Calculated properties

Calculations on the etch step (*N)2(*NH)SiH + HF(g) + HF(g) → (*N)2SiHF···*NH2 + HF(g) (HF adding across the Si-N back bond (to *NH), with a second HF as the proton's relay) on β-Si3N4(0001) with 6.0 Si-H and 6.0 NH per nm² (1.50 nm² cell) with HSE06-D3(BJ)//r2SCAN+rVV10 with a CCSD(T) cluster correction (remark: not checked against measurements) yield a co-adsorption energy of both molecules before reaction (negative if bound) of -0.80 eV, a reaction energy (from the separated reactants to the separated products) of 0.11 eV, a reaction energy (from the separated reactants to the adsorbed products, before desorption) of -0.31 eV and a desorption energy of the gaseous product of 0.43 eV.